Co on Si's site in 4H-SiC (P63mc) (4H polytype, charge -2, spin 3/2, on the hexagonal site of Si, about C3v symmetry, nucleus: Si with 4 C at 1.83 to 1.90 Å, 3.07 Å from the atom with the most spin, mean of 3 alike) was studied in HSE06 hybrid DFT, where its local spin population from Voronoi analysis equals 0.014 electrons, its net s-electron spin within the atom's projector augmented-wave sphere equals 0.001 electrons, its PAW-sphere p spin population of the atom equals 0.001 electrons and its d-projected spin magnetization within the atom's PAW sphere equals 0.004 electrons.

A carbon–carbon defect pair ($\mathrm{C_{i}}$–$\mathrm{C_{Si}}$) in diamond cubic silicon (charge 0, spin 1, about D2d symmetry, nucleus: Si with 4 Si at 2.35 to 2.36 Å, 9.24 Å from the atom with the most spin, mean of 8 alike) was studied in PBEsol on HSE06 geometries, where its local spin population from Voronoi analysis equals 0.005 electrons.

Within DD-PBE0 on HSE06 geometries, P on Si's site next to a vacancy of N in beta-Si3N4 (P63/m) (charge +1, spin 1/2, on the N site with 3 Si at a mean 1.74 Å, about C1 symmetry, nucleus: Si with 4 N at 1.72 to 1.75 Å, 2.91 Å from the atom with the most spin) (remark: this charge is never the stable one) is found to have a local spin population from Voronoi analysis of 0.010 electrons.

Within r2SCAN on HSE06 geometries, Cu on Hf's site in monoclinic HfO2 (P21/c) (charge +1, spin 1, about C1 symmetry, nucleus: Hf with 7 O at 2.06 to 2.17 Å, 4.44 Å from the atom with the most spin) (remark: a lower, rearranged state exists; the ground state is unsure) is found to have a local spin population from Voronoi analysis of -0.017 electrons.

Ga on Hf's site in HfZrO4 (Pc) (polar orthorhombic phase, Hf and Zr in alternate (001) planes, charge +1, spin 1, about C1 symmetry, nucleus: Hf with 7 O at 2.02 to 2.23 Å, 3.76 Å from the atom with the most spin) was studied in r2SCAN on HSE06 geometries (remark: a lower, rearranged state exists), where its local spin population from Voronoi analysis equals -0.016 electrons.

A fluorine–fluorine defect pair ($\mathrm{F_{O}}$–$\mathrm{F_{O}}$) in alpha-quartz silica (charge +1, spin 1/2, about C1 symmetry, nucleus: F with 1 Si at 1.59 Å, part of the defect, 2.68 Å from the atom with the most spin) was studied in PBEsol on HSE06 geometries (remark: this charge is never the stable one), where its local spin population from Voronoi analysis equals 0.113 electrons.

Within r2SCAN on HSE06 geometries, an oxygen self-interstitial ($\mathrm{O_{i}}$) in cubic yttrium oxide (No. 206) (charge -1, spin 1/2, about C1 symmetry, nucleus: Y with 7 O at 2.29 to 2.40 Å, 2.36 Å from the atom with the most spin) (remark: this charge is never the stable one) is found to have a local spin population from Voronoi analysis of -0.004 electrons.

An iron-on-silicon substitution ($\mathrm{Fe_{Si}}$) in sinoite (disilicon dinitride oxide) (charge 0, spin 2, about C1 symmetry, nucleus: Si with 1 O at 1.62 Å and 3 N at 1.71 to 1.73 Å, 2.98 Å from the atom with the most spin) was studied in HSE06 hybrid DFT, where its local spin population from Voronoi analysis equals 0.011 electrons, its net s-electron spin within the atom's projector augmented-wave sphere equals 0.002 electrons, its PAW-sphere p spin population of the atom equals 0.006 electrons and its d-projected spin magnetization within the atom's PAW sphere equals 0.002 electrons.

Within PBEsol on HSE06 geometries, an oxygen divacancy ($\mathrm{V_{O}}$–$\mathrm{V_{O}}$) in monoclinic zirconia (No. 14) (charge +1, spin 1/2, on the O site with 4 Zr at a mean 2.21 Å and the O site with 3 Zr at a mean 2.09 Å, about C1 symmetry, nucleus: Zr with 6 O at 2.03 to 2.26 Å, with the most spin) is found to have a local spin population from Voronoi analysis of 0.248 electrons.

An arsenic self-interstitial ($\mathrm{As_{i}}$) in zinc-blende gallium arsenide (No. 216) (charge 0, spin 1/2, about Cs symmetry, nucleus: Ga with 4 As at 2.44 to 2.46 Å, 5.6 Å from the atom with the most spin, mean of 2 alike) was studied in r2SCAN on HSE06 geometries, where its local spin population from Voronoi analysis equals 0.015 electrons.

An oxygen–lanthanum divacancy ($\mathrm{V_{O}}$–$\mathrm{V_{La}}$) in hexagonal lanthanum oxide (No. 164) (charge -2, spin 1/2, on the O site with 4 La at a mean 2.39 Å, about Cs symmetry, nucleus: La with 6 O at 2.35 to 2.66 Å, 4.02 Å from the atom with the most spin, mean of 2 alike) was studied in r2SCAN on HSE06 geometries, where its local spin population from Voronoi analysis equals 0.215 electrons.

Within r2SCAN on HSE06 geometries, a nitrogen-on-oxygen substitution ($\mathrm{N_{O}}$) in tetragonal rutile tin dioxide (charge +1, spin 1, about Cs symmetry, nucleus: Sn with 6 O at 2.05 to 2.11 Å, 4.96 Å from the atom with the most spin, mean of 2 alike) (remark: this charge is never the stable one) is found to have a local spin population from Voronoi analysis of 0.000 electrons.

An indium self-interstitial ($\mathrm{In_{i}}$) in zinc-blende indium phosphide (No. 216) (charge +2, spin 1/2, about Td symmetry, nucleus: P with 5 In at 2.62 to 2.69 Å, 2.62 Å from the atom with the most spin, mean of 4 alike) was studied in PBEsol on HSE06 geometries, where its local spin population from Voronoi analysis equals 0.054 electrons.

Within PBEsol on HSE06 geometries, a platinum-on-zinc substitution ($\mathrm{Pt_{Zn}}$) in B4 zinc oxide (charge +2, spin 1, about C3v symmetry, nucleus: Pt with 5 O at 2.00 to 2.03 Å, part of the defect and with the most spin) (remark: the ground state is unsure) is found to have a local spin population from Voronoi analysis of 0.938 electrons.